Computed values

## amorphous mixed oxide of indium, gallium and zinc in the atomic proportions 3:1:2, O atom (bonded to 3 In and 1 Zn; 2.43 Å from the defect) at interstitial H (charge -1; as H on metal; nearest metals In at 1.8 Å, In at 2.0 Å, In at 2.8 Å, In at 3.0 Å and In at 3.4 Å)
HSE06 on r2SCAN geometries results
remark: such values missed their lab check; a learned potential made the glass; usually not the lowest form at this charge; includes a lasting rearrangement of the glass
¹⁷O quadrupolar coupling constant C_Q: -1.32 MHz

## amorphous mixed oxide of indium, gallium and zinc in the atomic proportions 4:2:3, O atom (bonded to 1 In, 1 Ga and 1 Zn; 2.84 Å from the defect) at interstitial H (charge -1; as H on metal; nearest metals Ga at 1.6 Å, Zn at 2.0 Å, In at 2.7 Å, Zn at 3.0 Å and Zn at 3.3 Å)
r2SCAN results
remark: such values missed their lab check; a learned potential made the glass; usually not the lowest form at this charge
¹⁷O quadrupolar coupling constant C_Q: 6.49 MHz
EFG asymmetry parameter η: 0.30

## amorphous mixed oxide of indium, gallium and zinc in the atomic proportions 10:1:1, O atom (bonded to 3 In at 2.06 to 2.11 Å) (the lower in coupling of 2 such), defect-free, quenched sample 1
r2SCAN results
remark: such values missed their lab check; a learned potential made the glass
¹⁷O quadrupolar coupling constant C_Q: 5.17 MHz
EFG asymmetry parameter η: 0.36

## amorphous Ga-Zn mixed oxide with a molar Ga-to-Zn ratio of 1:5, O atom (bonded to 1 Ga and 3 Zn; 3.78 Å from the defect) at interstitial H (charge +1; as a hydroxyl; nearest metals Zn at 2.3 Å, Zn at 2.4 Å, Zn at 2.5 Å, Zn at 2.7 Å and Zn at 3.0 Å)
r2SCAN results
remark: such values missed their lab check; a learned potential made the glass
¹⁷O quadrupolar coupling constant C_Q: -1.30 MHz
EFG asymmetry parameter η: 0.22